DFT results

SiO2(101) (α-cristobalite, single SiOH: 4.9 nm⁻²), Si atom (in a molecule with no bond to the surface; bonded to N and 3 C; one of 2 alike) of intact adsorbed SiMe3(NHSiMe3), coverage = 0.61/nm2 / HSE06 ΔSCF on r2SCAN+rVV10 geometries (remark: not checked against measurements) / core-level Si 2p3/2 binding-energy shift (relative to Si bonded to N and 3 C in gaseous SiMe3(NHSiMe3)): 0.08 eV
the transition state of the gas-phase ligand exchange Rh(CH2CHCHCH2)Cp + AlCl3 → Rh(CH2CHCHCH2)Cl + AlCpCl2, singlet path, step 1 of 2 / ωB97X-D3(BJ) / d(Al–C) for the bond formed by the reaction: 2.09 angstrom / Mayer bond order (MBO) of the Al–C bond created during the reaction: 0.69